compound  symmetry  case  method  remark  result
rhombohedral AlGaP2  R3m  -  RPBE  -  volume 21.6 Å³/atom
monoclinic Co2Cu  C2/m  -  RPBE  -  magnetic moment 1.08 μB/atom
MgZn4S5  R3m  -  WC  doubtful: it includes the strain energy of another functional's geometry  formation energy -1.02 eV/atom
β-Si3N4  P63/m  C substituting for N (site 2 of 2), 1 in 24  PBE  -  net spin moment of the cell 1 μB; largest spin moment on one atom 0.374 μB